Formula; Space group; Functional; Remark; Result
CaTe3O8; P4_2/m; DD-r2SCANH with spin-orbit coupling; -; calculated bandgap 4.50 eV
double perovskite Cs2NaBiBr6(110) slab; -; r2SCAN+rVV10; may be polar; surface energy per unit area 0.62 J/m²